CoCl₂ bulk phase (space group R-3m), etch reaction CoCl2(s) + 2 HBr(g) → CoBr2(g) + 2 HCl(g) | rev-vdW-DF2//r2SCAN+rVV10 (remark: only r2SCAN+rVV10 has a lab check's verdict) | overall reaction energy, normalized per atom removed 1.62 eV
m-ZrO₂(-111) fluorinated to 18.0 F per nm², reaction Zr* + 4 F* + 4 Si(CH3)3(OCH3)(g) → Zr vacancy + Zr(OCH3)4(g) + 4 SiF(CH3)3(g) at a top Zr atom (originally bonded to already come out onto the surface, 6.4 Å from its site, and has 6 F), in a rebuilt form of the surface, 1.33 nm² cell | r2SCAN+rVV10 (remark: this method missed its lab check on which materials etch; the surface has many rebuilt forms, and lower ones may exist; the surface is metastable, as it has a lower form) | overall reaction energy, normalized per atom removed 2.28 eV